Calculated properties

atomic Ru bound to the carbon-modified Ru(0001) surface (3.9 C adatoms per nm²), lateral cell area: 1.02 nm² by optB88-vdW//rev-vdW-DF2 (remark: the same calculation in rev-vdW-DF2 missed its lab check on clean surfaces; the search may have missed a lower arrangement of the layer) -> formation energy relative to Ru(s) 1.43 eV, ΔE_ads relative to the clean surface (positive = weaker adsorption) 0.17 eV
one absorbed water molecule (undissociated or split into a hydroxyl pair) in an amorphous oxide with cation ratio In:Ga:Zn = 1:3:2, at a site beside a void where it rests at charge 0 as two hydroxyls, with O bonded to Zn at 2.09 Å, In at 2.27 Å, In at 2.31 Å, and O bonded to Ga at 2.00 Å, Ga at 2.05 Å, Fermi level at the conduction band minimum, against water vapour by HSE06 hybrid DFT (remark: a learned potential made the glass; not checked against measurements, and a related check on crystals missed; without dispersion; one site in one model) -> formation energy in charge state 0 -0.40 eV
CF2C(O)CHC(CF3)(O)O on Cu(111) by rev-vdW-DF2 (remark: this method missed its lab check) -> ΔEf [H2O(g)/CH4(g)/HF(g)/H2(g) reference] 10.75 eV
cubic HfN in Fm-3m, neutral N-site vacancy (V_N), chemical-potential range limited by precipitation of the pure elements or by vacancies forming spontaneously, without other compounds as competing phases by r2SCAN meta-GGA (remark: not checked against measurements) -> energy of formation at Hf-rich chemical potentials 0.00 eV, energy of formation at N-rich chemical potentials 0.89 eV
Si on C's site near the interface of SiO2 on 4H-SiC(11-20), 3.7 Å into the 4H-SiC from interface 2, at a site bonded to 4 Si, Fermi level at the VBM of 4H-SiC, against Si and graphite by HISS (remark: one site in one model; not checked against measurements) -> defect formation energy in charge state 0 4.08 eV
SiCl3 on the mixed cobalt/silicon-terminated CoSi (100) surface by RPBE//rev-vdW-DF2 (remark: the same calculation in rev-vdW-DF2 missed its lab check) -> formation energy E_f with respect to gaseous HCl, SiH4 and H2 -2.67 eV
cyclo[C(CHCH2)CHCHCHCH](ads) on CoAl(110), Al/Co-terminated by optB88-vdW//rev-vdW-DF2 (remark: the same calculation in rev-vdW-DF2 missed its lab check) -> E_form using CH4 gas and H2 gas as references 6.20 eV
F on O's site in amorphous InGaZnO4 of low density (5.53 g/cm³), at an O site originally bonded to Zn at 2.07 Å, In at 2.09 Å, In at 2.15 Å, Zn at 2.17 Å, Fermi level at the conduction band minimum, against ½F2 and ½O2 by HSE06 hybrid DFT (remark: a learned potential made the glass; not checked against measurements; one site in one model) -> formation energy in charge state +1 -0.91 eV
F_O in amorphous In-Ga oxide (In:Ga = 1:2), O site originally coordinated by two Ga (1.94, 1.97 Å) and one In (2.19 Å), Fermi level at the CBM, referenced to ½F2 and ½O2 by HSE06 (relaxed in HSE06) (remark: a learned potential made the glass; not checked against measurements; one site in one model; includes a lasting rearrangement of the glass) -> formation energy in charge state -1 0.59 eV
CH2CHC(O)CHCC on Rh(211) by RPBE//rev-vdW-DF2 (remark: the same calculation in rev-vdW-DF2 missed its lab check) -> formation energy E_f with respect to gaseous CH4, H2O and H2 8.43 eV
interstitial hydrogen near the interface between amorphous Al2O3 and the underlying amorphous In3GaZn2O8, 2.1 Å from interface 1 in a-In3GaZn2O8, bonded to 1 O for q = +1 and to 1 In + 1 Zn for q = -1, EF at the VBM of a-In3GaZn2O8, relative to H2 molecules by HSE06 hybrid DFT (remark: one site in one model; includes a wider rearrangement of the stack; not checked against measurements) -> defect formation energy in charge state +1 -3.21 eV
SiH2I adsorbed on Si-terminated IrSi(011) (axes b < a < c) by optB88-vdW//rev-vdW-DF2 (remark: the same calculation in rev-vdW-DF2 missed its lab check; some starts fell apart, so it may be short-lived) -> formation energy E_f with respect to gaseous SiH4, HI and H2 -2.45 eV
F on O's site in amorphous In-Ga-Zn oxide (In:Ga:Zn = 10:1:1), at an O site originally bonded to Ga at 1.84 Å, In at 2.04 Å, In at 2.14 Å, Fermi level at the conduction band minimum, against ½F2 and ½O2 by HISS (remark: a learned potential made the glass; not checked against measurements; one site in one model; includes a lasting rearrangement of the glass) -> formation energy in charge state -1 0.43 eV
interstitial O in amorphous In-Ga-Zn-O with an In:Ga:Zn atomic ratio of 3:1:1, site with a peroxide configuration at q = 0, one O bonded to two In (2.11, 2.11 Å), the other to Zn (2.06 Å) and In (2.15 Å), EF at the CBM, referenced to ½O2 by HISS (remark: a learned potential made the glass; not checked against measurements, and a related check on crystals missed; a single hole may be bound too weakly; one site in one model; a lower form of another sort isn't counted) -> formation energy in charge state -1 0.43 eV
adsorbed cyclo-CCCCHCHCH on the (111) surface of iridium by RPBE//rev-vdW-DF2 (remark: the same calculation in rev-vdW-DF2 missed its lab check) -> E_form using CH4 gas and H2 gas as references 8.78 eV
COOH adsorbed on the Si-terminated NbSi2(10-12) surface by optB88-vdW//rev-vdW-DF2 (remark: the same calculation in rev-vdW-DF2 missed its lab check) -> formation energy E_f with respect to gaseous H2O, CH4 and H2 1.14 eV
SiF on Mo(110) by optB88-vdW//rev-vdW-DF2 (remark: the same calculation in rev-vdW-DF2 missed its lab check) -> formation energy E_f with respect to gaseous HF, SiH4 and H2 -2.61 eV
CH3N(CH3)CH2CH adsorbed on the Si-terminated CoSi2(111) surface by r²SCAN+rVV10//rev-vdW-DF2 (remark: the same calculation in rev-vdW-DF2 missed its lab check) -> formation energy E_f with respect to gaseous CH4, NH3 and H2 2.79 eV
CH3CH on Ni(111) by optB88-vdW//rev-vdW-DF2 (remark: the same calculation in rev-vdW-DF2 missed its lab check) -> E_form using CH4 gas and H2 gas as references 1.39 eV
Cl_O in amorphous In-Ga oxide (In:Ga = 3:1), Fermi level at the conduction band edge, reference states ½Cl2 and ½O2, oxygen site with original nearest neighbors Ga (1.97 Å) and In (2.12, 2.19, 2.32 Å) by HSE06 hybrid DFT (remark: a learned potential made the glass; not checked against measurements; one site in one model) -> formation energy in charge state +1 1.83 eV
one absorbed water molecule (undissociated or split into a hydroxyl pair) in an amorphous oxide with cation ratio In:Ga:Zn = 2:1:1, at a site beside a void where it rests at charge 0 as two hydroxyls, with O bonded to In at 2.15 Å, In at 2.18 Å, In at 2.45 Å, and O bonded to Zn at 1.95 Å, In at 2.11 Å, Fermi level at the conduction band minimum, against water vapour by r2SCAN meta-GGA (remark: a learned potential made the glass; not checked against measurements, and a related check on crystals missed; without dispersion; one site in one model) -> formation energy in charge state 0 -1.01 eV
SiF2I adsorbed on Si-terminated NiSi2(111) by RPBE//rev-vdW-DF2 (remark: the same calculation in rev-vdW-DF2 missed its lab check) -> ΔEf [HF(g)/SiH4(g)/HI(g)/H2(g) reference] -3.06 eV
N_O in amorphous In-Ga oxide (In:Ga = 2:1), n-type limit (EF at the CBM), chemical potentials set by ½N2 and ½O2, original first shell of the O site: Ga at 1.83 Å, In at 2.11 and 2.19 Å by HSE06 hybrid DFT (remark: a learned potential made the glass; not checked against measurements, and a related check on crystals missed; one site in one model) -> formation energy in charge state +1 5.54 eV, formation energy in charge state -1 4.27 eV
AlHCl adsorbed on Al-terminated Al3Ta(110) by rev-vdW-DF2 (remark: this method missed its lab check) -> formation energy with respect to solid Al and gas-phase HCl -1.66 eV
V_O defect in the interface region of Si4O5N2 on Si(001), d = 4.8 Å into a-Si4O5N2 from interface 2, 2 Si nearest neighbors, EF − EV(Si) = 0, O2-molecule chemical potential by HISS (remark: one site in one model; probably a metastable form; not checked against measurements) -> defect formation energy in charge state +1 7.43 eV
F_O in amorphous In-Zn oxide (In:Zn = 5:1), O site originally coordinated by three In at 2.04, 2.11 and 2.15 Å, Fermi level at the CBM, relative to ½F2 and ½O2 by r2SCAN meta-GGA (remark: a learned potential made the glass; not checked against measurements; one site in one model) -> formation energy in charge state +1 -1.93 eV
one absorbed water molecule (undissociated or split into a hydroxyl pair) in an amorphous oxide with cation ratio In:Ga:Zn = 2:3:1, at a site beside a void where it rests at charge 0 as two hydroxyls, with O bonded to In at 2.09 Å, In at 2.21 Å, and O bonded to Zn at 1.94 Å, In at 2.14 Å, Fermi level at the conduction band minimum, against water vapour by r2SCAN meta-GGA (remark: a learned potential made the glass; not checked against measurements, and a related check on crystals missed; without dispersion; one site in one model) -> formation energy in charge state 0 -0.99 eV
atomic C adsorbed on Mo/N-terminated β-Mo2N(001) by rev-vdW-DF2 (remark: this method missed its lab check) -> E_form using CH4 gas and H2 gas as references 0.55 eV
F_O in amorphous In-Ga oxide (In:Ga = 1:1), averaged across sites, EF at the CBM, relative to half the F2 and half the O2 energies by DD-PBE0 (remark: a learned potential made the glass; not checked against measurements; some sites trap no further electrons; some of its traps are shallow in r2SCAN, and may ionise in a larger cell) -> formation energy in charge state -1 0.49 eV
one absorbed water molecule (undissociated or split into a hydroxyl pair) in an amorphous oxide with cation ratio In:Ga:Zn = 5:1:6, at a site beside a void where it rests at charge 0 as two hydroxyls, with O bonded to Zn at 2.09 Å, In at 2.27 Å, In at 2.30 Å, and O bonded to Zn at 1.96 Å, Zn at 2.05 Å, Zn at 2.23 Å, Fermi level at the conduction band minimum, against water vapour by DD-PBE0 (remark: a learned potential made the glass; not checked against measurements, and a related check on crystals missed; without dispersion; one site in one model; includes a lasting rearrangement of the glass) -> formation energy in charge state 0 -0.50 eV
CH2CHCH/NiAl(110) adsorption system (Al/Ni-terminated, 6.4 Al(CH3)/nm² preadsorbed), lateral cell area: 0.94 nm² by rev-vdW-DF2 (remark: this method missed its lab check on clean surfaces; the layer rearranges into a higher form than its reference, and a lower one may exist; an adsorbed state may be short-lived) -> E_form using CH4 gas and H2 gas as references 4.62 eV, ΔE_ads relative to the clean surface (positive = weaker adsorption) 1.24 eV
RuCl(CO)2 adsorption on Ru/Si-terminated CsCl-type RuSi(110) by r²SCAN+rVV10//rev-vdW-DF2 (remark: the same calculation in rev-vdW-DF2 missed its lab check) -> formation energy with Ru(s), CH4(g), H2O(g), HCl(g) and H2(g) as reference species 2.32 eV